Calculations on VInSrBaO6 (F-43m, #216) with PET-OMat-S (machine-learned potential) yield a polycrystalline longitudinal elastic wave velocity vl of 6.237 km s⁻¹, an aggregate shear-wave velocity VS of 3.371 km s⁻¹ and an elastic-constant Debye temperature TD of 470.0 K. With DFT-PBEsol, we obtain for Ta2MnPd9 (P4/mmm) a volume of 15 Å^3/atom. Calculations on Ta2Na2Se3S (P3m1, #156) (-2% (0001) biaxial strain) with hybrid DFT (HSE06) yield an a of 3.406 angstrom, a c-axis lattice parameter of 14.96 angstrom, a D_calc of 7.477 g cm⁻³, an average distance from each atom to its closest neighbor of 2.625 angstrom, a d_min(Se–first shell) of 2.581 angstrom and a longest Se–X distance (X = first-shell neighbor) of 2.913 angstrom. Calculations on Mo5Ta3 (Imm2, #44) (2 GPa) with r²SCAN+rVV10 yield a volume of 16 Å^3/atom. With PET-OMat-S (machine-learned potential), we obtain for HgCuAgGeSe4 (Ama2, #40) an aggregate shear-wave velocity VS of 1.437 km s⁻¹ and an elastic-constant Debye temperature TD of 162.9 K. Calculations on MoReSe4 (Cmmm, #65) with DFT-PBEsol yield a DOS near EF (about ±0.2 eV) of 0.581 states/eV per atom. Calculations on Ga2TeSe (P63mc) (-1.6% biaxial strain in the (0001) plane) with PET-OMat-S+D3(BJ) (machine-learned potential) yield a lowest ω_opt(Γ) (< 0 if imaginary) of 17.63 cm⁻¹. With hybrid DFT (HSE06), we obtain for YAlPAs (Cm) (on the lattice of SbAlPAs) a calculated Eg^dir of 0.844 eV and a 50th-percentile optical transition energy of 3.682 eV. Calculations on Al2TiO5 (Pnnm) (+1% biaxial strain in the (010) plane) with DFT-PBEsol yield an E(ε) − E(0) of 1.809 meV atom⁻¹ and a mean in-plane stress σ∥ (positive = tensile) of 2.674 GPa. With DFT (LDA), we obtain for Ni4Pt3Co (Imm2, #44) a magnetic moment of 0.6 μB/atom. With hybrid DFT (HSE06), we obtain for PrCuAl3 (I4mm) a volume of 19 Å^3/atom. With HSE06+D3(BJ), we obtain for OsO2F4 (P61, #169) (+1.5% (0001) biaxial strain) a volume of 15 Å^3/atom.